Simulation summary

compound; space group; system; functional; remark; result
LaOs4As12; Im-3; at 6 GPa; PBEsol; -; D(E) averaged from about 0.4 eV below to about 0.4 eV above EF 0.522 states/eV per atom
monoclinic iron cobalt palladium silicide FeCoPd4Si10; C2/m; -; PBEsol; -; "D(E) averaged from about 0.4 eV below to about 0.4 eV above EF 0.462 states/eV per atom; spin polarization near EF 0.67 %; maximum local spin moment 0.212 μB"
tetragonal La8AsP3Sb4; I4/mmm; constrained to the Y8AsP3Sb4 lattice; HSE06; -; D(E) averaged from about 0.4 eV below to about 0.4 eV above EF 0.110 states/eV per atom
TaNbC2; C2/m; C2/m order; LDA; -; D(E) averaged from about 0.4 eV below to about 0.4 eV above EF 0.346 states/eV per atom
Co6LiZnGa4; I4/mmm; -0.5% biaxial strain in the (100) plane; LDA; -; D(E) averaged from about 0.4 eV below to about 0.4 eV above EF 0.938 states/eV per atom
trigonal Ag-Cu-Sn compound Ag8CuSn3; P3m1; at 1 gigapascals; rVV10; doubtful; D(E) averaged from about 0.4 eV below to about 0.4 eV above EF 0.368 states/eV per atom
tetragonal Gd-Sn compound GdSn3; P4/mmm; ε_[110] = -1.5%, uniaxial; HSE06; -; "D(E) averaged from about 0.4 eV below to about 0.4 eV above EF 0.403 states/eV per atom; maximum local spin moment 7.188 μB"
monoclinic Zr6B3N2; C2/m; -; PBEsol; -; D(E) averaged from about 0.4 eV below to about 0.4 eV above EF 0.454 states/eV per atom
monoclinic copper vanadium telluride Cu2VTe3; P2_1/m; -; rev-vdW-DF2; -; "D(E) averaged from about 0.4 eV below to about 0.4 eV above EF 0.530 states/eV per atom; spin polarization near EF 70.12 %; maximum local spin moment 1.386 μB"
tetragonal ordered Cd0.5Hg0.5Se; P4/mmm; at 0.5 gigapascals; PBEsol; -; D(E) averaged from about 0.4 eV below to about 0.4 eV above EF 0.392 states/eV per atom
rhombohedral Sr-Ca-Ir-Rh compound SrCaIr3Rh; R-3m; R-3m configuration, 25% heteroatomic pairs; mBEEF; -; D(E) averaged from about 0.4 eV below to about 0.4 eV above EF 0.975 states/eV per atom
Sr4Mg4SnPb3; Pm; on the lattice of Sr4Mg4Ga3Sn; HLE17; -; D(E) averaged from about 0.4 eV below to about 0.4 eV above EF 0.137 states/eV per atom
monoclinic Fe-Co-Pd-Ni compound FeCoPd4Ni5; Cm; ε_biax = +1.5% in the (001) plane; HSE06; -; "D(E) averaged from about 0.4 eV below to about 0.4 eV above EF 0.312 states/eV per atom; spin polarization near EF -32.59 %; maximum local spin moment 3.554 μB"
monoclinic Au-In-Pd-Sn compound Au2InPd7Sn2; Cm; at 20 gigapascals; r2SCAN; -; D(E) averaged from about 0.4 eV below to about 0.4 eV above EF 0.349 states/eV per atom
trigonal iridium cobalt palladium silicide Ir2CoPdSi2; P3m1; -; r2SCAN; -; "D(E) averaged from about 0.4 eV below to about 0.4 eV above EF 0.492 states/eV per atom; spin polarization near EF -23.10 %; maximum local spin moment 1.637 μB"
orthorhombic Nb-V-Pd-In compound Nb2V2PdIn; Cmm2; -; r2SCAN; -; D(E) averaged from about 0.4 eV below to about 0.4 eV above EF 0.758 states/eV per atom